Computed values

The reaction Si-H* + aniline → Si-NHPh* + H2 on alpha-cristobalite SiO<sub>2</sub>(101) with 4.9 surface Si-H sites/nm² (in-plane cell area 1.63 nm², pressure of the gas 10 Pa) was studied in transition-state theory on r²SCAN+rVV10 (remark: this method missed its lab check on sticking probabilities), where its log10 of the net turnover frequency in s⁻¹ at 150 °C, neglecting competing reactions equals -16.8, its log10 of the net turnover frequency in s⁻¹ at 250 °C, neglecting competing reactions equals -13.7, its log10 of the net turnover frequency in s⁻¹ at 350 °C, neglecting competing reactions equals -11.6 and its log10 of the net turnover frequency in s⁻¹ at 450 °C, neglecting competing reactions equals -10.0.
The reaction CF3COOH → O2CCF3* + H* (opening one of the surface's Si-N bonds) on amorphous Si<sub>3</sub>N<sub>4</sub> with 4.3×10¹⁴ cm⁻² NH<sub>2</sub> and 4.3×10¹⁴ cm⁻² NH (in-plane cell area 1.16 nm², pressure of the gas 10 Pa) was studied in transition-state theory on ωB97M-V//r²SCAN+rVV10 (remark: r2SCAN+rVV10 missed its lab check on sticking probabilities; its edge-sharing tetrahedra may be unusually reactive; one patch of a glass that a learned potential made; the product can fall back, so it assumes a further step that takes 1 s; the slab has a lower form; with estimated vibrations), where its log10 of the net turnover frequency in s⁻¹ at 150 °C, neglecting competing reactions equals 3.3, its log10 of the net turnover frequency in s⁻¹ at 250 °C, neglecting competing reactions equals 0.1, its log10 of the net turnover frequency in s⁻¹ at 350 °C, neglecting competing reactions equals -2.1 and its log10 of the net turnover frequency in s⁻¹ at 450 °C, neglecting competing reactions equals -3.7.
The reaction MoO2Cl2 → MoOCl2* + O* at a full inhibitor layer of ethanol (bound by EtOH → C2H5O* + ½ H2; 5.7 per nm²), less one molecule per cell, on clean ruthenium (0001) surface (in-plane cell area 1.57 nm², pressure of the gas 10 Pa) was studied in transition-state theory on rev-vdW-DF2//r²SCAN+rVV10 (remark: not checked against measurements; from a constrained structure, not a true saddle; its electronic state is in doubt; the adsorbed precursor is ionized, so this holds only at about one per cell; the inhibitors move aside, over an unknown barrier; the rate leaves out the wait in a deeper state, so may be far too fast; the top may be a constrained point on the way into the layer; with estimated vibrations), where its log10 of the net turnover frequency in s⁻¹ at 250 °C, neglecting competing reactions equals 3.5, its log10 of the net turnover frequency in s⁻¹ at 400 °C, neglecting competing reactions equals 2.6 and its log10 of the net turnover frequency in s⁻¹ at 550 °C, neglecting competing reactions equals 0.3.
Within transition-state theory on HSE06-D3(BJ)//r²SCAN+rVV10, the reaction Mo(CO)6 → Mo(CO)5* + CO at a full inhibitor layer of methanethiol (bound by MeSH + OH* → CH3S* + H2O; 4.5 per nm²) on a-Al<sub>2</sub>O<sub>3</sub> with an OH site density of 7.2 sites/nm² (in-plane cell area 1.11 nm², pressure of the gas 10 Pa) (remark: not checked against measurements; from a constrained structure, not a true saddle; one patch of a glass that a learned potential made; the slab has a lower form; with estimated vibrations) is found to have a log10 of the net turnover frequency in s⁻¹ at 150 °C, neglecting competing reactions of -26.4, a log10 of the net turnover frequency in s⁻¹ at 250 °C, neglecting competing reactions of -21.3 and a log10 of the net turnover frequency in s⁻¹ at 350 °C, neglecting competing reactions of -17.8.